Calculated properties

BEEF-vdW run on Ag2Zn2AlGaSe6 (#1) finished: formation energy per atom = -0.6 eV atom⁻¹
MACE-MPA-0 (machine-learned potential) run on BaPtInSn2 (#44) finished: formation energy per atom = -0.7 eV atom⁻¹
r²SCAN run on V4NiGaC2 (P-6m2) finished: formation energy per atom = -0.5 eV atom⁻¹
HSE06 run on LiCuInAlTe4 (#82) finished: formation energy per atom = -0.6 eV atom⁻¹
r²SCAN run on Cd5SSeTe3 (R3m) finished: formation energy per atom = -0.6 eV atom⁻¹
LDA run on Mg6ZnSi (#200) finished: formation energy per atom = 0.0 eV atom⁻¹
LDA run on Pb3Hg3S4Se2 (#156) (remark: doubtful: it includes the strain energy of another functional's geometry) finished: formation energy per atom = -0.2 eV atom⁻¹
PET-OMat-S (machine-learned potential) run on PdNi2Ga (P4/mmm) finished: formation energy per atom = -0.3 eV atom⁻¹
PET-OMAD-S+D3(BJ) (machine-learned potential) run on K2TeBr4I2 (C2/m) finished: formation energy per atom = -1.2 eV atom⁻¹
MS2 run on Nb2MoIr (#225) finished: formation energy per atom = -0.3 eV atom⁻¹
PET-OMat-S (machine-learned potential) run on L21 TaFe2Al finished: formation energy per atom = -0.4 eV atom⁻¹
MACE-MPA-0 (machine-learned potential) run on InSbSe2 (#123) finished: formation energy per atom = -0.3 eV atom⁻¹